Simulation summary

| Compound | Symmetry | Method | Result |
|---|---|---|---|
| CsAtBr₄ | C2/c, monoclinic | r2SCAN+rVV10 | hole effective mass mh* at 5° from the (001) normal 2.1 m_e; mh at 5° to [100] 4.2 m_e; hole effective mass along the b axis 5.4 m_e |
| Ca₂Al₂O₅ | Ima2, orthorhombic | r2SCAN | hole eff. mass (c direction) 0.68 m_e; hole effective mass along the b axis 1.4 m_e |
| MgInGaF₆ | P312, trigonal | r2SCAN | mh* (ab plane) 2.0 m_e; hole eff. mass (c direction) 1.4 m_e |
| C₇H₆O₄S | P2₁/c, monoclinic | r2SCAN+rVV10 | hole eff. mass (c direction) 0.99 m_e; hole effective mass along the b axis 44 m_e |
| Cs₂OsBr₅Cl | I4mm, tetragonal | r2SCAN+rVV10 | mh* (ab plane) 1.7 m_e |
| MgMnB₂O₅ | P1̄, triclinic | r2SCAN+U | mh at 3° to [100] 2.0 m_e; mh* (5° from c) 44 m_e |
| SrB₂O(OH)₆·2H₂O | P1̄, triclinic | r2SCAN+rVV10 | mh at 11° to the (100) plane normal 12 m_e; mh* (10° from c) 19 m_e; hole effective mass at 7° from the normal to the ac plane 33 m_e |
| La₂MgGeO₆ | R3̄, rhombohedral | r2SCAN | mh* (ab plane) 2.5 m_e; hole eff. mass (c direction) 1.3 m_e |
| BaZnF₄ | I4₁/a, tetragonal | r2SCAN | mh* (ab plane) 9.8 m_e; hole eff. mass (c direction) 3.7 m_e |
| Rb₂CdTiS₄ | Pmmn, orthorhombic | r2SCAN+rVV10 | hole effective mass along the b axis 0.98 m_e; hole eff. mass (c direction) 2.4 m_e; mh* (∥ a) 2.8 m_e |
| KLiNd₂Mo₄O₁₆ | C2/c, monoclinic | r2SCAN | mh at 6° to the (100) plane normal 2.0 m_e; mh* (6° from c) 5.2 m_e; hole effective mass along the b axis 32 m_e |
| Ag₃SbO₄ | P4₁22, tetragonal | r2SCAN | mh* (ab plane) 2.8 m_e; hole eff. mass (c direction) 4.0 m_e |